crystal, system, method, remark, result
gaseous ZnCl2(OH2), name: aquadichlorozinc, G0W0@ωB97X-D3(BJ)//ωB97X-D3(BJ), not checked against measurements, "IE of occupied level 2, numbered from the top with degenerate levels merged 11.4 eV; IE of occupied level 3, numbered from the top with degenerate levels merged 11.6 eV; IE of occupied level 4, numbered from the top with degenerate levels merged 12.3 eV; IE of occupied level 5, numbered from the top with degenerate levels merged 12.8 eV; IE of occupied level 6, numbered from the top with degenerate levels merged 14.9 eV; IE of occupied level 7, numbered from the top with degenerate levels merged 16.8 eV"
gaseous AlMe2(NCO), name: (isocyanato)dimethylaluminium, G0W0@ωB97X-D3(BJ)//ωB97X-D3(BJ), not checked against measurements, "IE of occupied level 2, numbered from the top with degenerate levels merged 11.2 eV; IE of occupied level 3, numbered from the top with degenerate levels merged 11.4 eV; IE of occupied level 4, numbered from the top with degenerate levels merged 12.4 eV; IE of occupied level 5, numbered from the top with degenerate levels merged 14.2 eV; IE of occupied level 6, numbered from the top with degenerate levels merged 15.6 eV; IE of occupied level 7, numbered from the top with degenerate levels merged 16.7 eV"
gaseous InH(NMe2)2, name: bis(dimethylamido)hydridoindium, G0W0@ωB97X-D3(BJ)//ωB97X-D3(BJ), not checked against measurements, "IE of occupied level 2, numbered from the top with degenerate levels merged 8.4 eV; IE of occupied level 3, numbered from the top with degenerate levels merged 10.7 eV; IE of occupied level 4, numbered from the top with degenerate levels merged 10.8 eV; IE of occupied level 5, numbered from the top with degenerate levels merged 12.7 eV; IE of occupied level 6, numbered from the top with degenerate levels merged 13.0 eV; IE of occupied level 7, numbered from the top with degenerate levels merged 13.2 eV"
gaseous SnHMe, name: hydrido(methyl)tin, G0W0@ωB97X-D3(BJ)//ωB97X-D3(BJ), not checked against measurements, "IE of occupied level 2, numbered from the top with degenerate levels merged 10.3 eV; IE of occupied level 3, numbered from the top with degenerate levels merged 14.0 eV; IE of occupied level 4, numbered from the top with degenerate levels merged 15.1 eV; IE of occupied level 5, numbered from the top with degenerate levels merged 22.0 eV"
gaseous GaF3(py), name: trifluoro(pyridine)gallium, G0W0@ωB97X-D3(BJ)//ωB97X-D3(BJ), not checked against measurements, "IE of occupied level 2, numbered from the top with degenerate levels merged 12.1 eV; IE of occupied level 3, numbered from the top with degenerate levels merged 12.7 eV; IE of occupied level 4, numbered from the top with degenerate levels merged 13.4 eV; IE of occupied level 5, numbered from the top with degenerate levels merged 13.6 eV; IE of occupied level 6, numbered from the top with degenerate levels merged 14.0 eV; IE of occupied level 7, numbered from the top with degenerate levels merged 14.5 eV"
gaseous InH2Cl, name: chlorodihydridoindium, G0W0@ωB97X-D3(BJ)//ωB97X-D3(BJ), not checked against measurements, "IE of occupied level 2, numbered from the top with degenerate levels merged 11.4 eV; IE of occupied level 3, numbered from the top with degenerate levels merged 11.7 eV; IE of occupied level 4, numbered from the top with degenerate levels merged 12.1 eV; IE of occupied level 5, numbered from the top with degenerate levels merged 15.1 eV; IE of occupied level 6, numbered from the top with degenerate levels merged 23.8 eV; IE of occupied level 7, numbered from the top with degenerate levels merged 25.5 eV"
gaseous Sb(OH)(OiPr)2, name: hydroxodiisopropoxoantimony, G0W0@ωB97X-D3(BJ)//ωB97X-D3(BJ), not checked against measurements, "IE of occupied level 2, numbered from the top with degenerate levels merged 10.2 eV; IE of occupied level 3, numbered from the top with degenerate levels merged 10.7 eV; IE of occupied level 4, numbered from the top with degenerate levels merged 11.7 eV; IE of occupied level 5, numbered from the top with degenerate levels merged 12.1 eV; IE of occupied level 6, numbered from the top with degenerate levels merged 12.6 eV; IE of occupied level 7, numbered from the top with degenerate levels merged 12.9 eV"
gaseous MgPhCl, name: chloro(phenyl)magnesium, G0W0@ωB97X-D3(BJ)//ωB97X-D3(BJ), not checked against measurements, "IE of occupied level 2, numbered from the top with degenerate levels merged 9.8 eV; IE of occupied level 3, numbered from the top with degenerate levels merged 11.4 eV; IE of occupied level 4, numbered from the top with degenerate levels merged 12.1 eV; IE of occupied level 5, numbered from the top with degenerate levels merged 12.4 eV; IE of occupied level 6, numbered from the top with degenerate levels merged 12.5 eV; IE of occupied level 7, numbered from the top with degenerate levels merged 13.5 eV"
gaseous SnCl3I, name: trichloroiodotin, G0W0@ωB97X-D3(BJ)//ωB97X-D3(BJ), not checked against measurements, "IE of occupied level 2, numbered from the top with degenerate levels merged 11.9 eV; IE of occupied level 3, numbered from the top with degenerate levels merged 12.2 eV; IE of occupied level 4, numbered from the top with degenerate levels merged 12.6 eV; IE of occupied level 5, numbered from the top with degenerate levels merged 13.6 eV; IE of occupied level 6, numbered from the top with degenerate levels merged 14.1 eV; IE of occupied level 7, numbered from the top with degenerate levels merged 17.2 eV"
gaseous InI, name: indium monoiodide, G0W0@ωB97X-D3(BJ)//ωB97X-D3(BJ), not checked against measurements, "IE of occupied level 2, numbered from the top with degenerate levels merged 9.4 eV; IE of occupied level 3, numbered from the top with degenerate levels merged 12.6 eV; IE of occupied level 4, numbered from the top with degenerate levels merged 20.1 eV; IE of occupied level 5, numbered from the top with degenerate levels merged 25.0 eV"
gaseous In(Me-amd), "name: (N,N'-dimethylacetamidinato)indium", G0W0@ωB97X-D3(BJ)//ωB97X-D3(BJ), not checked against measurements, "IE of occupied level 2, numbered from the top with degenerate levels merged 7.7 eV; IE of occupied level 3, numbered from the top with degenerate levels merged 10.2 eV; IE of occupied level 4, numbered from the top with degenerate levels merged 11.3 eV; IE of occupied level 5, numbered from the top with degenerate levels merged 11.5 eV; IE of occupied level 6, numbered from the top with degenerate levels merged 13.4 eV; IE of occupied level 7, numbered from the top with degenerate levels merged 13.8 eV"
gaseous ZnEt(SMe), name: ethyl(methanethiolato)zinc, G0W0@ωB97X-D3(BJ)//ωB97X-D3(BJ), not checked against measurements, "IE of occupied level 2, numbered from the top with degenerate levels merged 9.4 eV; IE of occupied level 3, numbered from the top with degenerate levels merged 10.8 eV; IE of occupied level 4, numbered from the top with degenerate levels merged 12.4 eV; IE of occupied level 5, numbered from the top with degenerate levels merged 12.5 eV; IE of occupied level 6, numbered from the top with degenerate levels merged 12.9 eV; IE of occupied level 7, numbered from the top with degenerate levels merged 14.5 eV"
gaseous SnH3(OSiMe3), name: trihydrido(trimethylsiloxo)tin, G0W0@ωB97X-D3(BJ)//ωB97X-D3(BJ), not checked against measurements, "IE of occupied level 2, numbered from the top with degenerate levels merged 10.4 eV; IE of occupied level 3, numbered from the top with degenerate levels merged 11.6 eV; IE of occupied level 4, numbered from the top with degenerate levels merged 12.6 eV; IE of occupied level 5, numbered from the top with degenerate levels merged 12.8 eV; IE of occupied level 6, numbered from the top with degenerate levels merged 13.5 eV; IE of occupied level 7, numbered from the top with degenerate levels merged 13.9 eV"
gaseous SnMe2, name: dimethyltin, G0W0@ωB97X-D3(BJ)//ωB97X-D3(BJ), not checked against measurements, "IE of occupied level 2, numbered from the top with degenerate levels merged 9.8 eV; IE of occupied level 3, numbered from the top with degenerate levels merged 13.6 eV; IE of occupied level 4, numbered from the top with degenerate levels merged 14.0 eV; IE of occupied level 5, numbered from the top with degenerate levels merged 14.4 eV; IE of occupied level 6, numbered from the top with degenerate levels merged 21.6 eV; IE of occupied level 7, numbered from the top with degenerate levels merged 22.1 eV"
gaseous InH2(NH2), name: amidodihydridoindium, G0W0@ωB97X-D3(BJ)//ωB97X-D3(BJ), not checked against measurements, "IE of occupied level 2, numbered from the top with degenerate levels merged 10.8 eV; IE of occupied level 3, numbered from the top with degenerate levels merged 11.6 eV; IE of occupied level 4, numbered from the top with degenerate levels merged 14.8 eV; IE of occupied level 5, numbered from the top with degenerate levels merged 16.0 eV; IE of occupied level 6, numbered from the top with degenerate levels merged 24.1 eV; IE of occupied level 7, numbered from the top with degenerate levels merged 24.5 eV"